tetragonal AgCuCdSnS4 [I-4] by DFT-PBEsol → formation enthalpy -0.4 eV/atom
orthorhombic Ru2RhAl3 [Cmmm] by HISS → calculated bandgap 0.0 eV
Cs2La2ZnCdSe6 [Amm2] by DFT-PBEsol → formation enthalpy -1.4 eV/atom
orthorhombic HgBe3S2Se2 [Pmm2] by DFT (r2SCAN) → longest center-to-vertex distance in the Se coordination polyhedron 2.248 Å